Task: estimate the r2SCAN+rVV10 result for the reaction B-O + H2 → B-H + H-O of one molecule with one B-O bond in Si28B6P4O75 model of BPSG with three B and two P for every 14 Si (at one 1.37 Å bond picked as typical, with the attacked B bonded to 3 O, and the leaving O to 1 B and 1 Si at an angle of 138° to the bond) (remark: the glass is a bond-switching model).
Answer: change in zero-point energy on forming the prereaction complex from the gas-phase molecule and the empty glass 0.08 eV, change in zero-point energy from the isolated gas molecule and empty glass to the transition state 0.13 eV and ZPE correction to the reaction energy (from the gas-phase molecule and pristine glass) 0.25 eV

Q: What does PBEsol + transition-state theory with r2SCAN vibrations give for tantalum disilicide (P6_222) (0.2 at.% excess Si) (remark: the same calculation in r2SCAN missed its lab check on diffusion in compounds; a lower path may exist)?
A: The E_a of the formula-unit net-transport diffusivity (not tracer) at 300 °C, ⊥ c is 5.02 eV, the log10 of the mass-transport (not tracer) diffusion coefficient of whole formula units in cm²/s at 100 °C in the basal plane is -69.8, the log10 of the mass-transport (not tracer) diffusion coefficient of whole formula units in cm²/s at 300 °C in the basal plane is -46.3 and the log10 of the mass-transport (not tracer) diffusion coefficient of whole formula units in cm²/s at 400 °C in the basal plane is -39.7.

Task: estimate the ωB97M-V//ωB97X-D3(BJ) result for the gas-phase dissociation GaMe(AsH3)⁻ → Ga(AsH3)⁻ + CH3 (remark: not checked against measurements; more diffuse functions might bind the anion more; the ion is at best metastable).
Answer: dissociation energy D_0 2.27 eV

Task: estimate the scalar-relativistic ωB97M-V result for an isolated pair of neutral K and Te atoms (lowest electronic state found, spin-unrestricted) (remark: unlike r2SCAN's).
Answer: N_α − N_β at R = 0.25 Å 3

Task: estimate the scalar-relativistic Hartree-Fock result for an isolated pair of neutral C and Si atoms (lowest electronic state found, relative to the separate atoms) (remark: not checked against measurements).
Answer: interatomic potential energy U(r) at r = 1.3 Å 2.849 eV, interatomic potential energy U(r) at r = 1.4 Å -0.014 eV and interatomic potential energy U(r) at r = 1.5 Å -1.587 eV

Q: What does r2SCAN+rVV10 give for one CH4 molecule on free-standing single-layer graphene with one O-substituted nanopore (six C atoms of one ring removed, 6 edge C → O) (remark: r2SCAN+rVV10 missed its lab check on the few such cases measured)?
A: The energy at the translocation transition state relative to the isolated gas species and membrane is 0.74 eV, the physisorption energy E_phys (negative if exothermic) is -0.149 eV and the energy difference between the permeation transition state and the physisorbed state is 0.89 eV.

Q: What does detailed balance with unit sticking on r2SCAN+rVV10//rev-vdW-DF2 give for Al[MeC(NiPr)2](C2H5)2 adsorbed on AlNi-terminated NiAl(110) (iPr-amd: N,N'-diisopropylacetamidinate) (remark: the same calculation in rev-vdW-DF2 missed its lab check on binding energies)?
A: The base-10 logarithm of the desorption rate constant in s⁻¹ at 200 °C is 8.7, the base-10 logarithm of the desorption rate constant in s⁻¹ at 300 °C is 10.4 and the base-10 logarithm of the desorption rate constant in s⁻¹ at 400 °C is 11.6.

Task: estimate the DD-RSH-CAM result for Ir_Ga in cubic gallium monoarsenide.
Answer: ZPL position for hole capture by a center of charge -1 1.04 eV, structural relaxation energy after a defect of charge -1 captures a hole 0.17 eV, ⟨ħω⟩ (h⁺ capture, initial q = -1) 22 meV, lower limit on the Huang–Rhys factor for hole capture by a center of charge -1 7.5, classical NMP hole-capture barrier (initial charge state -1) 1.14 eV and peak photon energy emitted if hole capture by the -1 charge state is radiative 0.87 eV

Q: What does PBE0-D3(BJ)//ωB97X-D3(BJ) give for gaseous BH2(OEt) (name: ethoxyborane) (remark: not checked against measurements)?
A: The ionization energy without geometry relaxation is 10.90 eV and the adiabatic IP is 9.89 eV.

Task: estimate the HSE06 ΔSCF on r2SCAN+rVV10 geometries result for an Al atom (in C3H9Al; bonded to 3 C, and to O of the surface) of the adsorbed product of the step O-SiMe3* + Al2Me6 → O-Al2Me5* + SiMe4 (earlier: SiMe3(NMe2) binds at O-H and loses NMe2 as HNMe2) on α-cristobalite SiO2(101) with 4.9 single silanols per nm² (coverage 0.61 per nm²) (remark: its lab check passed, but had no case like this; its calibration, in a metal, may not carry over; the product may have lower forms).
Answer: Al 2p3/2 core-level binding energy (CLBE, from the surface's pre-adsorption vacuum level, aligned to one measured peak) 78.78 eV

Task: estimate the a collision-limit estimate on CCSD(T)//PBE0-D3(BJ) with Lindemann falloff result for the gas-phase reaction cyclo[C(CHCH3)CHCHCHCH] → cyclo[C(CHCH2)CHCHCHCH] + H (remark: not checked against measurements).
Answer: lg(k_upper / s⁻¹) at 300 °C, 100 Pa of N2 -14.0

Task: estimate the rev-vdW-DF2 result for I* on Si-terminated TiSi(210) (lattice constants b < c < a) (remark: this method missed its lab check on binding energies).
Answer: harmonic-oscillator adsorption free energy at 10 Pa, 200 °C -1.74 eV, harmonic-oscillator adsorption free energy at 10 Pa, 300 °C -1.54 eV and harmonic-oscillator adsorption free energy at 10 Pa, 400 °C -1.34 eV

Q: What does HSE06 on r2SCAN geometries give for an O atom (bonded to 1 In, 1 Ga and 2 Zn; 3.08 Å from the defect) at an O vacancy (charge +2; the missing O was bonded to 3 In and 1 Ga; nearest metals Ga at 2.1 Å, In at 2.5 Å, In at 2.5 Å, In at 2.7 Å and In at 3.3 Å) in amorphous oxide with a metal composition of In:Ga:Zn = 3:1:1 (remark: such values missed their lab check; a learned potential made the glass; the sign means little, as η is near 1)?
A: The ¹⁷O quadrupole coupling C_Q (eQV_zz/h) is -2.08 MHz.

Q: What does r2SCAN-D4//ωB97X-D3(BJ) give for the gas-phase dissociative ionization e⁻ + AlMe3(NMe3) → AlMe2(NMe3)⁺ + CH3 + 2 e⁻ (remark: not checked against measurements)?
A: The thermochemical onset at 0 K is 8.15 eV.

Q: What does r2SCAN + T-matrix and Boltzmann transport give for Sb_In in ZB indium monophosphide (neutral, 1e20 defects/cm³) (remark: this method missed its lab check)?
A: The phononic thermal conductivity k_ph at 200 K is 22.7 W m-1 K-1, the phononic thermal conductivity k_ph at 400 K is 13.8 W m-1 K-1 and the phononic thermal conductivity k_ph at 600 K is 9.83 W m-1 K-1.

Task: estimate the rev-vdW-DF2//r2SCAN+rVV10 result for the reaction Ga* + 3 F* + 2 H2O(g) → Ga vacancy + GaF(OH)2(g) + 2 HF(g) at a top Ga atom (originally bonded to 3 F and 2 O) on fluorinated β-Ga2O3(010), with 11.6 F per nm² (1.37 nm² cell) (remark: r2SCAN+rVV10 missed its lab check on which materials etch; the surface is metastable, as it has a lower form).
Answer: ΔE_rxn per atom removed (overall reaction) 4.32 eV

Task: estimate the r2SCAN+rVV10 result for adsorbed H2O2 on clean RuAl(110) (coverage 1.00 per nm², intact) (remark: at best metastable, as a reacted form is lower in r2SCAN+rVV10).
Answer: shortest interfacial O-Ru bond, adsorbate O to substrate Ru 2.22 angstrom, largest O-O bond length change upon adsorption 0.024 angstrom and largest change in O-H bond length on adsorption 0.018 angstrom

Task: estimate the r2SCAN+rVV10 result for one Mo atom coadsorbed with 0.25 monolayer of S on Cu(111) (remark: the added element's arrangement is assumed).
Answer: d_min(adatom–S) at the saddle point of the lowest-energy hopping path 2.40 angstrom, vertical distance above the clean surface's outermost atom at the saddle of the minimum-barrier hop 0.48 angstrom, Bader charge at the transition state for the most favourable hop 0.93 e and magnitude of the adatom's Hirshfeld magnetic moment (spin only) at the easiest hop's transition state 3.01 Bohr magnetons

Q: What does rev-vdW-DF2//r2SCAN+rVV10 give for the reaction Hf(PEt3)* + 4 Cl* → Hf vacancy + HfCl4(PEt3)(g) at a top Hf atom (originally bonded to 4 O and 3 Cl) on chlorinated monoclinic HfO2(-111) surface at a Cl coverage of 9.2 nm⁻² (1.31 nm² cell) (remark: not checked against measurements; a state may be metastable; includes the strain of a crowded layer; may include a rearrangement of the surface)?
A: The E_des(etch product) is 1.51 eV.

Task: estimate the LAK on r2SCAN geometries result for an In atom (bonded to 5 O; 3.60 Å from the defect) at an O vacancy (charge 0; the missing O was bonded to 3 In and 1 Zn; nearest metals In at 2.0 Å, In at 2.0 Å, In at 2.7 Å, Zn at 2.7 Å and Zn at 2.9 Å) in amorphous In-Zn oxide (In:Zn = 1:3) (remark: such values missed their lab check, which had only other elements; a learned potential made the glass; it may ionize in a larger cell).
Answer: indium-115 quadrupolar coupling C_Q 245 MHz

Task: estimate the optB88-vdW//rev-vdW-DF2 result for the reaction CHCHCHCHCH* → CHCHCHCCH* + H* on Si-terminated NbSi2(10-12) (remark: the same calculation in rev-vdW-DF2 missed its lab check).
Answer: E_a from the adsorbed reactant 0.79 eV

Q: What does r2SCAN give for an O atom (bonded to 3 In and 1 Zn; 3.13 Å from the defect) at an O vacancy (charge 0; the missing O was bonded to 2 In and 1 Zn; nearest metals In at 1.7 Å, In at 2.0 Å, Zn at 2.6 Å, Ga at 3.4 Å and Ga at 3.7 Å) in non-crystalline InGaZnO4 (remark: such values missed their lab check; a learned potential made the glass)?
A: The ¹⁷O quadrupole coupling C_Q (eQV_zz/h) is -1.61 MHz and the quadrupole asymmetry parameter η is 0.42.

Q: What does rev-vdW-DF2//r2SCAN+rVV10 give for the reaction MoCl5 → MoCl5* (between the inhibitors) at a full inhibitor layer of 1-octanethiol (bound by OctSH → C8H17S* + ½ H2; 5.9 per nm²), less one molecule per cell, on Mo (110), bare (1.54 nm² cell) (remark: not checked against measurements; its electronic state is in doubt; the inhibitors move aside, over an unknown barrier; the reference layer relaxed to a lower form)?
A: The energy change of reaction from isolated reactants to adsorbed products is -4.05 eV.

Task: estimate the rev-vdW-DF2 result for one neon atom on suspended defect-free monolayer 1H-TaS2 (in its physisorption well).
Answer: out-of-plane distance from the sheet's midplane 4.55 angstrom, Ne Bader charge -0.01 e, shortest guest–sheet Ne–S distance 3.53 angstrom, greatest distance by which a membrane atom is displaced 0.01 angstrom and M_tot (spin) 0.00 Bohr magnetons